Computed values

HISS run on GaPt2Zr2As (I-42d), in the Zr2Pt2GaSb lattice finished: theoretical electronic band gap = 1.4 eV
DFT-r2SCAN run on Li2PbGeSe4 (I-42m) finished: V/N = 24 Å^3/atom